Simulation summary

Compound  Symmetry  Case  Theory  Surface energy per unit area [J/m²]
TaPt2  Immm  (010) surface, 9.8 Å film  GGA-PBEsol  3.22